Within rev-vdW-DF2//r2SCAN+rVV10, initially clean, siloxane-terminated α-quartz SiO₂(0001) with 1.4 O/nm² replaced by F (2 F per O) (simulation cell with a 1.44 nm² cross-section parallel to the surface) is found to have a shift of the vacuum level from the unmodified surface (against the potential deep in the slab) of 0.13 eV.
Within r2SCAN, a Ga atom (bonded to 4 O at 1.80 to 1.91 Å) in low-density amorphous structure of InGaZnO₄ at 5.53 grams per cubic centimetre (sample 1, generated by quenching, no defect introduced) (remark: such values missed their lab check; a learned potential made the glass) is found to have a quadrupole coupling C_Q of ⁷¹Ga of 19.6 MHz and a field-gradient asymmetry η of 0.40.